Calculated properties

When Na3Pa2NpSe6 (No. 12) is calculated with r²SCAN+rVV10, the absolute local spin moment on Pa including SOC is 1.24 μB, the absolute local spin moment on Np including SOC is 3.57 μB and the net spin moment with SOC is 7.75 μB per formula unit. We ran r²SCAN+U+rVV10 on NaTl2MnBr6 (No. 2) and found that its absolute local spin moment on Mn including SOC is 4.00 μB and its net spin moment with SOC is 4.01 μB per formula unit. When MnRh2Pt8 (No. 12) is calculated with r2SCAN, the absolute local spin moment on Mn including SOC is 4.02 μB, the absolute local spin moment on Rh including SOC is 0.01 μB and the absolute local spin moment on Pt including SOC is 0.07 μB. When TaNb6Ni6 (No. 166) is calculated with r2SCAN, the absolute local spin moment on Ni including SOC is 0.23 μB and the net spin moment with SOC is 1.60 μB per formula unit.